Calculated properties

* Sc2RhSn6 [Cmmm]: r²SCAN (remark: metallic, and in good metals electrons carry most of the heat) B/G 2.01, longitudinal sound velocity 4.12 km/s, shear wave velocity 2.26 km/s, Debye-averaged speed of sound 2.51 km/s, T_Debye 264 K, amorphous limit of the lattice thermal conductivity 0.60 W/(m·K)
* Na3(NO3)(SO4)·H2O [P2_1/m]: r²SCAN+rVV10 mean Bader effective charge Q_B of Na 0.90 e, mean Bader effective charge Q_B of N 0.91 e, mean Bader effective charge Q_B of H 0.63 e, mean Bader effective charge Q_B of S 4.08 e, mean Bader effective charge Q_B of O -1.12 e
* CrRhAl5 [P4/mmm]: r²SCAN (remark: metallic, and in good metals electrons carry most of the heat) B/G 1.85, longitudinal sound velocity 6.58 km/s, shear wave velocity 3.69 km/s, Debye-averaged speed of sound 4.11 km/s, T_Debye 488 K, amorphous limit of the lattice thermal conductivity 1.2 W/(m·K)
* Sc2HfTe4 [C2/m]: r²SCAN+rVV10 compression modulus 57 GPa
* BSF [Amm2]: HSE06 theoretical E_g^dir 3.97 eV, theoretical band gap including spin-orbit coupling 3.60 eV
* Na5NbO5 [C2/c]: r²SCAN C11 129 GPa, C12 43.8 GPa, C13 26.2 GPa, C22 76.8 GPa, C23 52.9 GPa, C33 103 GPa
* tetragonal scheelite bismuth vanadate: r²SCAN + SOC spin splitting of the valence band 0.00 meV, linear spin-splitting coefficient for holes 0.00 eV Å, conduction-band spin splitting Δ_c 0.00 meV, SOC-induced spin-splitting parameter α (conduction band) 0.00 eV Å
* Cs2TlHg2F7 [I4/mmm]: r²SCAN shifted to the HSE06 gap direct absorption onset at α = 1 μm⁻¹ 4.76 eV, theoretical onset energy in excess of the band gap E_g 1.18 eV, direct absorption onset at α = 10 μm⁻¹ 5.42 eV, α_direct at λ = 589 nm 0.00 per μm, maximum theoretical PV efficiency for a 0.5-micrometer-thick absorber (direct absorption only) 0.0 %
* BiCd2HfO6 [R3]: r²SCAN ρλ along the worst axis 99.7 ×10⁻¹⁶ Ω m², degree of spin polarization of the current -31 %
* ordered K0.5Na0.5BiCl4 [P2/m]: r²SCAN shifted to the HSE06 gap + SOC direct absorption onset at α = 1 μm⁻¹ 3.09 eV, theoretical onset energy in excess of the band gap E_g 0.29 eV, direct absorption onset at α = 10 μm⁻¹ 3.44 eV, α_direct at λ = 589 nm 0.00 per μm, maximum theoretical PV efficiency for a 0.5-micrometer-thick absorber (direct absorption only) 3.4 %
* KTl2SbF6 [P2_1/c]: r²SCAN energy above hull (E_hull) 94 meV/atom, cohesive energy 3.60 eV atom⁻¹, ρ 5.71 g/cm³, heat of formation with spin-orbit effects included -2.268 eV atom⁻¹
* MgPt2Cu [I4/mmm]: r²SCAN absorptive part of the interband relative permittivity at 0.5 eV 39, absorptive part of the interband relative permittivity at 0.75 eV 31, absorptive part of the interband relative permittivity at 1 eV 24, absorptive part of the interband relative permittivity at 1.25 eV 23, absorptive part of the interband relative permittivity at 1.5 eV 20, absorptive part of the interband relative permittivity at 2 eV 14
* EuV(PO4)2 [C2/m]: r²SCAN+U net magnetization 0.67 μ_B/atom
* LaAgTeSe [P21/c]: r²SCAN+rVV10 C46 2.3 GPa
* tungsten trioxide [P2_12_12_1]: r²SCAN band-gap shift per unit pressure 80.8 meV/GPa, theoretical band gap volume deformation potential -3.33 eV, theoretical logarithmic volume derivative of the minimum direct bandgap -3.42 eV, incompressibility K 41.2 GPa [experiment: WO3 (P21/c): bulk modulus 27 GPa]
* AgMg2AlSe4 [I-42m]: r²SCAN + SOC spin splitting of the valence band 19 meV, conduction-band spin splitting Δ_c 0.00 meV